PdRa2O3(001) slab in Immm, film 13.5 angstroms in thickness
functional: DFT (r2SCAN)
ionization energy: 2.08 eV

AuLaAsH(11-20) slab in P3m1, film 10.8 angstroms in thickness
functional: DFT (r2SCAN)
ionization energy: 4.10 eV

Hf2S2TeSe, sheet
functional: rev-vdW-DF2
ionization energy: 5.56 eV

ZnInPS in R3m, (11-20) surface, 8.0 Å film
functional: hybrid DFT (HSE06)
ionization energy: 6.15 eV

InSbGeTe4 in R3m, 2D sheet, 2L
functional: optPBE-vdW
remark: doubtful
ionization energy: 5.51 eV

SnPdAg2F8(110) slab in P-1, film 7.5 angstroms in thickness
functional: HSEsol
ionization energy: 8.01 eV

perovskite CrInO3(100) slab, film 10.7 angstroms in thickness
functional: optB88-vdW
remark: not the ground state
ionization energy: 4.94 eV

Tl3Cs2Cl5(100) slab in C2/m, film 13.3 angstroms in thickness
functional: DFT (LDA)
ionization energy: 5.33 eV

LaNb2O6 in C2/m, (110) surface, 14.7 Å film
functional: hybrid DFT (HSE06)
ionization energy: 4.04 eV

Al2GeS(110) slab in I-42d, film 7.9 angstroms in thickness
functional: DFT (r2SCAN)
ionization energy: 5.12 eV

Sn2CdI6 in C2/m, 2D sheet, 1-layer slab
functional: r²SCAN+D3(BJ)-ATM
ionization energy: 5.90 eV

ordered TlBr0.8I0.2(110) slab in I4/mmm, film 6.6 angstroms in thickness
functional: DFT (r2SCAN)
ionization energy: 5.41 eV

VMg4O5(001) slab in I4/m, film 6.4 angstroms in thickness
functional: DFT (r2SCAN)
remark: not the ground state
ionization energy: 1.90 eV

AuGaS2 in Cc, (010) surface, 16.8 Å film
functional: DFT (r2SCAN)
ionization energy: 5.89 eV

Pb2AcNaS4(100) slab in I4/mmm, film 14.8 angstroms in thickness
functional: DFT (r2SCAN)
ionization energy: 4.43 eV

Sn3TiS2Se6, Te at the S position (Te_S) (next to 2 Sn and 1 Ti) in a sheet, with 25% tellurium
functional: hybrid DFT (HSE06)
remark: doubtful
ionization energy: 6.26 eV

Gd2O2Te in I4/mmm, (101) surface, 3.7 Å film
functional: DFT-PBEsol
ionization energy: 3.47 eV

Al2NP in R3m, (11-20) surface, 8.7 Å film
functional: DFT (r2SCAN)
ionization energy: 5.16 eV

ScBN2 in P3m1, (11-20) surface, 4.6 Å film
functional: HLE17
ionization energy: 4.25 eV

ZnAgAsO4(100) slab in I-4, film 5.0 angstroms in thickness
functional: DFT (LDA)
ionization energy: 6.84 eV

ordered Sc0.5Ga0.5N(010) slab in Cm, film 5.1 angstroms in thickness
functional: DFT (r2SCAN)
ionization energy: 4.49 eV

InTl4I5(010) slab in Immm, film 13.7 angstroms in thickness
functional: DFT (r2SCAN)
ionization energy: 5.17 eV

InSiS3, 2D sheet
functional: vdW-DF3-opt2
ionization energy: 6.53 eV

indium(III) phosphide(001) slab in P42/mnm, film 6.2 angstroms in thickness
functional: DFT (r2SCAN)
ionization energy: 5.28 eV
observed: InP (F-43m): ionisation energy 5.85 eV

KRbSe5(010) slab in Cm, film 12.6 angstroms in thickness
functional: DFT-PBEsol
ionization energy: 4.44 eV

RhLaAsF(101) slab in P4/nmm, film 7.3 angstroms in thickness
functional: r²SCAN+SOC
ionization energy: 2.88 eV

Pt3Zr2Se10 in C2/m, 2D sheet, 1-layer slab
functional: SG4
ionization energy: 5.16 eV

CsHO in Pnma, (100) surface, 4.4 Å film
functional: HISS+SOC
ionization energy: 5.13 eV

YScO4 in Cm, (010) surface, 5.3 Å film
functional: HISS
ionization energy: 5.48 eV

lithium chloride(101) slab in P42/mnm, film 10.1 angstroms in thickness
functional: r²SCAN+D4
ionization energy: 7.66 eV

Ge2Si5(001) slab in C2/m, d_slab = 17.6 Å, hydrogen termination
functional: DFT-PBEsol
ionization energy: 4.43 eV

Rb2Te5 in C2/m, (110) surface, 13.5 Å film
functional: rMS-RPBEl
ionization energy: 3.54 eV